Calculated properties

Compound, Space group, System, Method, Remark, Result
orthorhombic GeHf2O8Si, Pmmm, -, HSE06@PBE, -, computed band gap 3.49 eV
tetragonal Ni2Pt, I4/mmm, -, MACE-MPA-0 (machine-learned potential), -, volume 12.7 Å³/atom
LuInAl2As4, P4/mmm, -, PET-OMAD-S (machine-learned potential), without LO-TO splitting, highest zone-center phonon 208 cm-1
chalcopyrite As2GeMg, -, -, PBEsol, -, computed smallest direct gap 0.679 eV
rhombohedral LiNaO6Ta2, R3, (10-10) plane strained biaxially by -2%, AM05, -, hole mass (harmonic mean over directions) 2.683 m_e
rhombohedral Na3S3Sb, R3c, at 6 GPa, GLLB-SC, doubtful, electron effective mass 0.86 m_e
In2GaAl3As6, Cm, +1% biaxial strain in the (010) plane, PBE, -, volume 25.8 Å³/atom
hexagonal Ge3Si, P63mc, strained +1.5% in shear between [0001] and [1-100], GFN1-xTB (tight binding), -, lowest optical phonon at the zone centre (negative if imaginary) 43.64 cm⁻¹
triclinic GeI5La3, P-1, -, PBEsol, doubtful, hole mass (harmonic mean over directions) 0.859 m_e
HfTiGe2, Pmma, -, PBEsol, -, lattice constant a 7.549 Å; lattice constant b 3.790 Å; lattice constant c 4.727 Å; density 9.127 g/cm³; mean distance to the nearest neighbour 2.676 Å; shortest distance from Ti to its first shell of neighbours 2.676 Å
HfMoN2, P-6m2, -0.8% biaxial strain in the (10-10) plane, PBEsol, -, volume 10.6 Å³/atom
tetragonal Hg5Se4Te, I-4m2, -, revPBE+D3(BJ), -, formation energy -0.10 eV/atom
hexagonal AlInO3, P63/mmc, with the lattice vectors of InGaO3, PBE, -, static dielectric constant 12.6
tetragonal Br3Cl3Cs2Pb2, P-4m2, (001) plane strained biaxially by -1%, PBEsol, -, volume 37.3 Å³/atom
NbSe4W, -, "freestanding sheet, with the lattice vectors of NbWS4", r2SCAN, -, work function 5.53 eV
NbS4W, -, "freestanding sheet, biaxial in-plane strain ε = +2.4%", AM05, -, work function 6.01 eV